DFT results

compound  symmetry  functional  auxiliary-field QMC cohesive energy E_coh [eV per atom]  proportion of the cohesion energy arising from correlation effects [%]  experiment
zinc-blende CuCl  F-43m  AFQMC on cohesion (with the RPA's size correction)  3.15  41  cohesive energy = 144.4 kcal/mol (298 K)
Li2CN2  I4/mmm  AFQMC on cohesion (with the RPA's size correction)  4.82  37  -
AlCuSr2O4  P4/mmm, tetragonal  AFQMC on cohesion (with the RPA's size correction)  5.34  37  -
PbGe2O6  P-31m  AFQMC on cohesion (with the RPA's size correction)  4.69  49  -
BeTe  F-43m, cubic  AFQMC on cohesion (with the RPA's size correction)  3.49  35  cohesive energy = 661 kJ/mol (heats of formation)
Ca3C3S  Cm  AFQMC on cohesion (with the RPA's size correction)  5.21  32  -
hexagonal Li3P  P63/mmc, hexagonal  AFQMC on cohesion (with the RPA's size correction)  2.92  39  -
Ba2CaB2O6  C2/m, monoclinic  AFQMC on cohesion (with the RPA's size correction)  6.26  29  -
KH3F4  R-3c, rhombohedral  AFQMC on cohesion (with the RPA's size correction)  3.51  31  -
BaCdH4  I41/a  AFQMC on cohesion (with the RPA's size correction)  2.34  28  -
BaMg2O3  Immm  AFQMC on cohesion (with the RPA's size correction)  5.12  34  -
AlSbO4  P2/c, monoclinic  AFQMC on cohesion (with the RPA's size correction)  5.21  42  -